PBE0-D3(BJ) run on gaseous Hf(SiH3)4 finished: central-atom-to-ligand Hf-Si distance = 2.728 Å, IAO atomic charge at the Hf centre = 1.14 e, Bader partial charge on the Hf centre = 1.74 e
ωB97X-D3(BJ) run on gaseous Hf(SiCl3)Cl3⁻, doublet, anion of: trichloro(trichlorosilyl)hafnium finished: r(Hf-Si) = 2.659 Å, minimum Hf–Cl distance between central atom and ligand = 2.385 Å, longest Hf(center)–Cl(ligand) distance = 2.396 Å, smallest Cl–Hf–Cl bond angle = 108 °, max. bond angle Cl-Hf-Cl = 128 °, min ∠Cl-Hf-Si = 95 °